According to DFT-r2SCAN, BaSrGeAs2 (P21, #4) (biaxially strained by +1.5% in the (001) plane) has an atomic volume of 30.7 A^3/atom.